DFT results

crystal  space group  case  functional  formation energy [eV/atom]
TaTiW2  Pmma, no. 51  4/4 superlattice  PET-MAD-S 1.6 (machine-learned potential)  -0.03